Calculated properties

We ran HSE06 ΔSCF on r2SCAN+rVV10 geometries on a surface Al atom (bonded to 5 O, and to F of the adsorbate; 2.0 Å below the adsorbate-free surface's top heavy atom) beside intact adsorbed SiMe3F on amorphous Al2O3 with 7.2 OH per nm² (coverage 0.90 per nm²) (remark: its lab check passed, but had no case like this; one small patch, and a learned potential made the glass; the surface is metastable, as it has a lower form; its calibration, in a metal, may not carry over) and found that its core-level Al 2p3/2 binding energy (from the vacuum level of the adsorbate-free surface, calibrated to one measured line) is 80.09 eV.